First-principles data

## orthorhombic Bi₂MoO₆ (space group Cmce), (021)-oriented surface
r2SCAN results
remark: perhaps lowered by a distortion
surface energy: 0.54 J/m²

## monoclinic SrZnSn₂ (space group P2₁/m), (11-1)-oriented surface
r2SCAN results
surface energy: 0.55 J/m²